Computed values

When the reaction CH3OH* → CH3O* + H* on Mo(321) precovered with 6.3 Br per nm² (1.11 nm² cell) is calculated with harmonic transition-state theory on RPBE//rev-vdW-DF2 (remark: any barrier to entering the layer is left out), the common logarithm of the reaction probability per surface collision from the gas phase at 300 °C, layer blocking not included is -7.9.
We ran DFT-r2SCAN on Si3N4 [P31c] (α-Si3N4-type structure, in shear on (11-20) along [0001], other stresses relaxed) (remark: this method missed its lab check; the indices depend on the axes' setting, which may be turned 180° about c from the usual one) and found that its ideal shear strength (first maximum of the true stress) is 32.5 GPa and its τ_ideal/G is 0.238.
We ran DFT (LDA) on the nonpolar orthorhombic Pbcn polymorph of HfO2 at cation fractions of 12.5% Sc and 6.25% Mo (cell and ions relaxed to zero stress, single Hf26Sc4Mo2O64 SQS cell) (remark: not checked against measurements) and found that its calculated bandgap energy (counting any defect levels) is 2.25 eV.
When the band of the O-H stretch of weakly hydrogen-bonded OH bonded to Ga and W (one mode per cell) at the reacting site after the step O-WF5* + H2O → O-WF4(OH)* + HF (earlier: WF6 binds at O-H and loses F as HF) on amorphous InGaZnO4 surface model (OH coverage = 6.9 nm⁻²) (simulation cell of 1.2 nm²) is calculated with rev-vdW-DF2 (remark: not checked against measurements; one small patch, and a learned potential made the glass; the product may have lower forms), the infrared band strength per cell for out-of-plane polarisation is 46 km/mol.
We ran HISS on the Be_i–Li_Ga center in gallium nitride (spin magnetic moments of 1 and 0 μB in charge states +1 and 0, respectively) (remark: it has rearranged away from the named sites; the same atoms are lower as another defect) and found that its ΔQ in the one-dimensional configuration coordinate diagram (+1/0) is 2.06 amu^½ Å and its ΔR_max between charge states +1 and 0 is 0.16 Å.
We ran RPBE on In1 Lu2 Ni2 [Cmmm] (axes labelled so that a is shorter than b) (remark: not checked against measurements) and found that its resistivity–mean free path product for transport along a, constant-λ approximation is 10.1 ×10⁻¹⁶ Ω m², its ρλ along the b axis at constant λ is 26.9 ×10⁻¹⁶ Ω m², its (ρ₀λ)_c, constant mean free path is 11.8 ×10⁻¹⁶ Ω m² and its orientation-averaged ρ₀λ figure of merit in the constant-mean-free-path approximation is 13.6 ×10⁻¹⁶ Ω m².
When a gain peak (mostly the antisymmetric C-H stretch of CH3 bonded to N; the highest in wavenumber of 3 such) in the infrared difference spectrum (after less before, reacting groups only, field normal to the surface, 20 cm-1 line width) of the step O-H* + Hf(NMe2)4 → O-Hf(NMe2)3* + HNMe2 on fully OH-covered Si-face 4H-SiC(0001) surface (one OH on each surface Si) (simulation cell of 1.0 nm²) is calculated with r2SCAN+rVV10 (remark: not checked against measurements; an idealized termination; the product may have lower forms), the increase in infrared intensity per cell (equivalent single line of the same height) is 4.9 km/mol.
When Sc on Hf's site next to Y on Zr's site in HfZrO4 [Pc] (polar orthorhombic phase, Hf and Zr in alternate (001) planes, charge -1, spin 1/2, about C1 symmetry, nucleus: Zr with 7 O at 1.99 to 2.27 Å, 3.13 Å from the atom with the most spin) is calculated with DD-PBE0 on HSE06 geometries (remark: this charge is never the stable one; the isotropic part lacks core polarization), the axial hyperfine parameter b of ⁹¹Zr (defined by A∥ = a + 2b) is -0.21 MHz.
When the N_i–Sn_Hf center in monoclinic hafnium oxide [P21/c] (charge +2, spin 1/2, about C1 symmetry, nucleus: Sn with 6 O at 2.03 to 2.29 Å, part of the defect, 3.3 Å from the atom with the most spin) is calculated with DFT-HSE06, the Voronoi atomic spin population ρ is 0.004 electrons, the s-orbital spin population in the atom's PAW sphere is 0.001 electrons, the Np↑ − Np↓ in the atom's PAW sphere is 0.001 electrons, the Nd↑ − Nd↓ in the atom's PAW sphere is 0.002 electrons and the f-electron spin density integrated over the atomic PAW sphere is 0.001 electrons.
When a Cl atom (in Cl3Ti; bonded to Ti, and to Al of the surface; one of 2 alike) of the adsorbed product of the step TiCl4 → TiCl3* + Cl* on bare Al(111) (coverage 0.91 per nm²) is calculated with RPBE ΔSCF on r2SCAN+rVV10 geometries (remark: not checked against measurements; the product may have lower forms), the ΔBE(Cl 2p3/2) vs. Cl bonded to Ti in TiCl4(g) (adsorbate-free surface work function Φ added) is -2.99 eV.
When diffusion of the N self-interstitial along the Σ5 (210)[001] symmetric tilt grain boundary in rock-salt TiN is calculated with DFT-r2SCAN (remark: not checked against measurements), the barrier height for diffusive migration along [001] is 0.27 eV, the barrier height for diffusive migration along [1-20] is 1.77 eV, the lowest-direction migration energy relative to bulk is -0.36 eV and the migration barrier in the easiest direction minus the bulk's, plus the segregation energy is -4.49 eV.
We ran LDA on r2SCAN+rVV10 geometries on an unsupported 6-cation-layer HfO2 (001) slab cleaved from the monoclinic P21/c phase (2×1, bare, 1 Ba for Hf and 1 O vacancy per cell (53 Å²), dopants in the cation layer just beneath the outermost one) (remark: not checked against measurements) and found that its incorporation energy per Ba dopant from rocksalt BaO, with monoclinic HfO2 as by-product is 0.618 eV per Ba and its ΔE_vac(doped) − ΔE_vac(undoped) with ΔE_vac taken as dopant-side face minus far face is 0.00 eV.
We ran B2GP-PLYP-D3(BJ)//ωB97X-D3(BJ) on gaseous MnCp(CO)(NCMe) (name: (acetonitrile)(carbonyl)(cyclopentadienyl)manganese) (remark: not checked against measurements; a ground state's spin is unsure; spin-contaminated; the ion may have a lower form) and found that its adiabatic electron affinity including structural rearrangement of the anion is 0.73 eV.
When the aqueous-phase reaction between HCl and Zn(OH)(SH)(H2O)2 forming H2S and ZnCl(OH)(H2O)2 (solutes in molecular (undissociated) form, 1 M in pure water, implicit solvation only) is calculated with r2SCAN-D4/SMD//B3LYP-D4 (remark: checked against only a few measurements), the reaction free energy at 25 °C is -55.3 kJ/mol.
When the abstraction reaction SiH(CH3)3 + Br → Si(CH3)3 + HBr in the gas phase is calculated with ωB97M-V//ωB97X-D3(BJ), the ΔrH(298 K) is 41.6 kJ/mol, the Gibbs free energy of reaction at 100 °C and 1 bar is 30.6 kJ/mol, the Gibbs free energy of reaction at 200 °C and 1 bar is 27.7 kJ/mol, the Gibbs free energy of reaction at 300 °C and 1 bar is 24.8 kJ/mol and the Gibbs free energy of reaction at 400 °C and 1 bar is 22.0 kJ/mol.
When the CH2CHC* + O* → CHCHC* + OH* step on the (111) surface of Pt is calculated with r2SCAN+rVV10//rev-vdW-DF2 (remark: the same calculation in rev-vdW-DF2 missed its lab check), the ΔE‡ from the separately adsorbed reactants is 1.49 eV.
We ran DFT-HSE06 on the Pt_Si–As_Si center in silicon (minimum-energy configuration at every charge state) and found that its lowest principal value of the defect elastic dipole, q = +1, Fermi energy at the valence-band maximum (expansion positive) is -6.0 eV, its elastic dipole tensor, middle principal component, q = +1, EF at VBM, positive if the defect expands the lattice is -6.0 eV and its largest principal value of the elastic dipole tensor in charge state +1 with the Fermi level at the VBM (positive for lattice expansion) is 12.0 eV.
We ran PBEsol on rescaled r2SCAN geometries on a single He atom inserted into amorphous Ti42Si8N50 (single cell, highest saddle of the easiest percolating path, neighbours Ti 1.96, N 2.17, N 2.25 Å, no ZPE) (remark: not checked against measurements; a cell of the glass isn't fully settled; the settled glass's own saddles weren't calculated, which makes the barrier unsure; a most stable site has a host atom moved to another place, and a lower one may have been missed; for H in metallic glasses such barriers are mostly above the measured ones; a learned potential made the glass) and found that its activation energy of the diffusion coefficient is 1.44 eV.
We ran DFT-r2SCAN on an O atom (bonded to 1 Ga and 2 Zn; to 1 Ga and 3 Zn without the defect; 2.90 Å from the defect) at an O vacancy with one H 3.6 Å away (charge -1; as H on metal; the missing O was bonded to 2 In and 2 Zn; the metals nearest to the vacant site are In at 1.8 Å, In at 2.1 Å, Zn at 2.3 Å, Zn at 2.4 Å and In at 3.5 Å) in amorphous 1:1:4 indium-gallium-zinc oxide (remark: not checked against measurements; a learned potential made the glass; it may ionize in a larger cell; metals trap two of the electrons, and in HSE06 such forms are almost never as stable as charge +1; without the cell's charged background, about 0.2 eV higher per unit of positive charge; with the core hole its sign may differ) and found that its initial-state oxygen 1s core-electron binding energy minus its mean value in the film without defects is -0.07 eV and its initial-state oxygen 1s core-electron binding energy minus that of the same atom without the defect is 0.00 eV.
When Ga on In's site next to a vacancy of In in bixbyite In2O3 [Ia-3] (on the In site with 6 O neighbours at a mean 2.19 Å and the In site with 6 O neighbours at a mean 2.19 Å, net spin 1 μB at charge -2 and 0 μB at charge -3, in a metastable form at charge -3) is calculated with DFT-HSE06 (remark: one charge is never the lowest (negative U); the host also self-traps holes; such energies were too low in their lab check), the vertical emission energy for radiative hole capture at charge state -3 is 1.04 eV.
When the reaction CHCHCCHCH* → CHCHCCHC* + H* on Rh(100) is calculated with harmonic transition-state theory on r2SCAN+rVV10//rev-vdW-DF2 (remark: the same calculation in rev-vdW-DF2 missed its lab check on barriers), the 200 °C forward rate constant, log10(k/s⁻¹) is 4.2, the 300 °C forward rate constant, log10(k/s⁻¹) is 5.8, the 400 °C forward rate constant, log10(k/s⁻¹) is 6.9 and the log10 of the reverse reaction rate per site in s⁻¹ at unit coverages and 300 °C is 6.9.
We ran HSE06 on r2SCAN+rVV10 geometries on GaN with 2.08% of anion sites occupied by As, in the layered hexagonal form held flat (fully relaxed Ga48N47As supercell) (remark: this method missed its lab check) and found that its calculated bandgap energy (counting any defect levels) is 2.39 eV.
When the band of the Mo-F stretch of F bonded to Mo (the higher in wavenumber of 2 such; one mode per cell) at the reacting site after the step O-H* + MoF6 → O-MoF5* + HF on hydroxylated α-Al2O3(0001), with 15.3 bridging OH per nm² (1.4 nm² cell) is calculated with rev-vdW-DF2 (remark: such values missed their lab check in r2SCAN+rVV10; the product may have lower forms), the harmonic wavenumber is 652 cm-1.
When gaseous Te(iPr) (name: isopropyltellurium) is calculated with binary-encounter-Bethe (BEB) theory on G0W0 levels//ωB97X-D3(BJ) (remark: not checked against measurements; a structure keeps a stray imaginary mode), the total electron impact ionisation cross-section at 50 eV is 14.5 Å², the total electron impact ionisation cross-section at 70 eV is 14.7 Å², the total electron impact ionisation cross-section at 100 eV is 13.7 Å², the total electron impact ionisation cross-section at 200 eV is 10.3 Å², the total electron impact ionisation cross-section at 500 eV is 5.81 Å² and the total electron impact ionisation cross-section at 1000 eV is 3.46 Å².
When the reaction NbI5* → NbI4* + I* on Si-terminated NbSi2(10-12) precovered with 7.8 Cl per nm² (1.53 nm² cell) is calculated with r2SCAN+rVV10//rev-vdW-DF2 (remark: the same calculation in rev-vdW-DF2 missed its lab check on clean surfaces' barriers; the surface itself rearranges; the layer rearranges into a lower form than its reference; an adsorbed state may be short-lived; it may split as it lands; the layer has a lower arrangement that the search missed; counts from the reactant's rearranged layer; the top may be too high, as its layer is in a higher form than the reactant's; no saddle, as the path falls straight to the products; the top lies below the separated reactants or products), the E_max(proposed path) − E(adsorbed reactant) is -0.06 eV.
When the elementary step H2O* → OH* + H* on C2H5-covered Ru(10-15) with 5.9 preadsorbed C2H5 per nm² (A = 1.35 nm²) is calculated with optB88-vdW//rev-vdW-DF2 (remark: the same calculation in rev-vdW-DF2 missed its lab check on clean surfaces' barriers; the layer has a lower arrangement that the search missed; the search may have missed a lower arrangement of the layer; any barrier to entering the layer is left out), the ETS relative to the gas-phase reactant is 0.35 eV.
We ran transition-state theory on RPBE with PBEsol's prefactor on a lone Sb adatom at a square-microfaceted A step on Pd(111) (remark: the same calculation in r2SCAN+rVV10 missed its lab check on barriers; the slab's magnetism may be an artefact) and found that its ledge-diffusion hop rate per path along the step bottom at 25 °C is 18000 s⁻¹, its ledge-diffusion hop rate per path along the step bottom at 100 °C is 790000 s⁻¹, its ledge-diffusion hop rate per path along the step bottom at 250 °C is 6.1e+07 s⁻¹ and its ledge-diffusion hop rate per path along the step bottom at 400 °C is 6.7e+08 s⁻¹.
When the reaction Y-O + H2 → Y-H + H-O of one molecule with one Y-O bond in Y2O3 in non-crystalline form (breaking one 2.32 Å bond, chosen for its low saddle-point energy, between an attacked Y with 6 O ligands and a leaving O linking 3 Y at 96° and 131° to the bond) is calculated with r2SCAN+rVV10 (remark: not checked against measurements; a learned potential made the glass; other bonds change too; the search is unsure in glasses with a metal), the pre-reactive complex energy relative to the separated reactants (free molecule and empty glass) is 0.16 eV.
We ran HSE06 ΔSCF on r2SCAN geometries on an O atom (neighbours Zn at 1.90 Å (which has 4 O), Zn at 2.02 Å (3 O), In at 2.10 Å (6 O), In at 2.37 Å (4 O); 3.08 Å from the defect) at an O vacancy holding one H (charge -1; as H on metal; the missing O was bonded to 4 Zn; nearest metals Zn at 1.9 Å, Zn at 1.9 Å, Zn at 2.0 Å, Zn at 2.5 Å and In at 3.0 Å) in amorphous indium zinc oxide with an atomic In:Zn ratio of 1:5 (remark: not checked against measurements; a learned potential made the glass; it may ionize in a larger cell; metals trap two of the electrons, and in HSE06 such forms are almost never as stable as charge +1; without the cell's charged background, about 0.2 eV higher per unit of positive charge) and found that its O 1s core-level binding energy shift relative to the O average in the defect-free film is -0.79 eV.
We ran rev-vdW-DF2 on the band of the antisymmetric deformation of GeH3 bonded to Ge (4 modes per cell) at the reacting site after the step Ge2H6(g) → GeH3* + GeH3* (at the two atoms of one dimer (bare Ge and bare Ge)) on Ge(001)-2×1 with all other surface sites capped by H (simulation cell of 2.6 nm²) (remark: not checked against measurements; the product may have lower forms) and found that its infrared band strength per cell for out-of-plane polarisation is 3.2 km/mol.
When an O atom (bonded to 4 In; 3.38 Å from the defect) at an O vacancy (charge 0; the missing O was bonded to 3 In and 1 Zn; nearest metals In at 2.1 Å, In at 2.1 Å, Zn at 2.6 Å, In at 2.9 Å and Zn at 3.7 Å) in amorphous In-Ga-Zn oxide (In:Ga:Zn = 10:1:1) is calculated with DFT-r2SCAN (remark: such values missed their lab check; a learned potential made the glass; the sign means little, as η is near 1), the oxygen-17 quadrupolar coupling C_Q is -2.56 MHz and the quadrupolar asymmetry parameter ηQ is 0.93.
When a primary As recoil in ordered In0.5Ga0.5As (CuAu-ordered zinc blende, struck atom bonded to 2 Ga and 2 In, 144-atom supercell at 0 K, kick about 3° off [1-1-1] and 66° off the nearest bond, aimed 2.3 Å wide of the As atom 3.7 Å ahead, single trajectory following a 10.9 eV recoil) is calculated with r2SCAN molecular dynamics, the kinetic energy of the primary knock-on atom at 675.67 fs is 0.07 eV.